DFT results

1. In2GaP2Sb (P3m1): PET-MAD-S 1.6 (machine-learned potential) (remark: without LO-TO splitting) top optical phonon 346 cm⁻¹
2. TiTa3 (R-3m): PW91 density of states within about 0.2 eV of the Fermi level 1.570 states/eV per atom, mean Fermi velocity 3.980 10⁵ m/s
3. Cd4MnS5 (R3m), (0001) in-plane biaxial strain of -3%, no out-of-plane cell relaxation: DFT-LDA largest spin moment on one atom 3.849 μB, energy relative to the unstrained cell 21.39 meV/atom
4. V-phase Ti4Ni4Si7: GGA-PBE largest spin moment on one atom 0.000 μB